First-principles data

According to HSE06 on r2SCAN+rVV10 geometries, tetragonal P42/nmc ZrO₂ in which N replaces 1.56% and F replaces 1.56% of the anions (no applied stress or strain, modeled with a Zr₃₂O₆₂NF cell) (remark: not checked against measurements) has a calculated band gap (counting any defect levels) of 5.16 eV.

According to HSE06 on r2SCAN geometries, an O atom (bonded to 4 In at 2.12 to 2.30 Å) in amorphous indium gallium zinc oxide with an atomic ratio of In:Ga:Zn = 10:1:1 (pristine structure from quench run 6) (remark: such values missed their lab check; a learned potential made the glass) has a quadrupole coupling C_Q of ¹⁷O of -1.70 MHz.